Calculated properties

wurtzite AlN (P63mc), vacancy of N next to interstitial H, charge 0, Cs symmetry by RPBE at r2SCAN's lattice => mean distance from H to 2 Al neighbours (for the defect's H) 1.640 Å
bare RuAl(110), Ti atom (bonded to 4 F, and to Ru of the surface) of intact adsorbed TiF4, coverage 1.00 per nm² by RPBE ΔSCF on r2SCAN+rVV10 geometries (remark: its lab check passed, but had no case like this; its calibration, in a metal, may not carry over; less sure for a transition metal in a compound) => core-level Ti 2p3/2 binding energy (from the Fermi level, calibrated to one measured line) 455.53 eV
gas-phase reaction SiHMe3 → SiHMe2 + Me by a collision-limit estimate on r2SCAN-D4//PBE0-D3(BJ) (remark: not checked against measurements) => log10 of an upper bound on the high-pressure rate constant in s⁻¹ (200 °C) -19.9, log10 of an upper bound on the high-pressure rate constant in s⁻¹ (300 °C) -13.2, log10 of an upper bound on the high-pressure rate constant in s⁻¹ (400 °C) -8.4
a single Mo adatom on Co(0001) with Ga in a quarter of its top layer by transition-state theory on r2SCAN+rVV10 with RPBE's prefactor (remark: not checked against measurements; the added element's arrangement is assumed) => rate per path of hopping in the easiest direction (25 °C) 190000 s⁻¹, rate per path of hopping in the easiest direction (100 °C) 6.2e+06 s⁻¹, rate per path of hopping in the easiest direction (250 °C) 3.3e+08 s⁻¹, rate per path of hopping in the easiest direction (400 °C) 3.1e+09 s⁻¹